{"compound": "A-lanthanum sesquioxide", "method": "vdW-DF3-opt2", "stiffness matrix element C33 [GPa]": 131, "stiffness matrix element C44 [GPa]": 64.9, "stiffness matrix element C66 [GPa]": 41.9}
{"compound": "lithium strontium hexafluoroaluminate (LiSAF)", "method": "RPBE", "stiffness matrix element C33 [GPa]": 87.4, "stiffness matrix element C44 [GPa]": 34.0, "stiffness matrix element C66 [GPa]": 28.2}